Simulation summary

Within transition-state theory on rev-vdW-DF2//r2SCAN+rVV10 (no better than guessing on published processes), the initial uptake of HfCl4 after the inhibitor 1-hexyne (100 Pa; a layer with a one-molecule gap in each cell wherever it stays) on pristine W(110) compared to a-SiO₂ with a surface OH density of 4.1 per nm² (precursor at 10 Pa) (remark: this method missed its lab check on sticking probabilities; first steps on ideal surfaces, not a film's selectivity; one patch of a glass that a learned potential made; the slab has a lower form; this approach missed its lab check on selectivity; uptake on W(110) is rough) is found to have a log10 of the uptake rate ratio of W(110) to SiO₂ at 150 °C of -18.8.